DFT results

Calculations on RbPd4Sb12 in Im-3 with r²SCAN yield a Fermi velocity (RMS average) of 4.55 10⁵ m/s, an intraband plasma frequency for a-axis polarisation of 3.55 eV, an unscreened plasma frequency along b of 3.55 eV and a plasma energy along the c direction of 3.55 eV.
Calculations on Ti3Ru4Si in Im-3m with r²SCAN yield a Fermi velocity (RMS average) of 7.01 10⁵ m/s, an intraband plasma frequency for a-axis polarisation of 3.10 eV, an unscreened plasma frequency along b of 3.10 eV and a plasma energy along the c direction of 3.10 eV.